| formula | space group | functional | heat of formation [eV/atom] |
|---|---|---|---|
| TaBO4 | I41/amd | DFT (PBE) | -2.67 |
| Cs2HgF4 | I4/mmm | r2SCAN+rVV10 | -2.46 |
| Zr2Mg2Li3B2 | P-6m2 | DFT (PBE) | -0.34 |
| NiKF4 | P4/mmm | r2SCAN+U | -2.30 |